Q: What does transition-state theory on r²SCAN+rVV10 give for the reaction Ru(EtCp)2 → C14H17Ru* + H* (by C-H scission; Ru(EtCp)2 = bis(ethylcyclopentadienyl)ruthenium) at a full inhibitor layer of imidazole (bound by imidazole → C3H3N2* + ½ H2; 6.1 per nm²), less one molecule per cell, on Cu(111) (clean surface) (10 Pa gas pressure, 1.48 nm² cell) (remark: not checked against measurements; assumes that the H is carried off; with estimated vibrations)?
A: The log10 of the net rate per site in s⁻¹, ignoring competing reactions (150 °C) is -15.9, the log10 of the net rate per site in s⁻¹, ignoring competing reactions (250 °C) is -13.0 and the log10 of the net rate per site in s⁻¹, ignoring competing reactions (350 °C) is -11.0.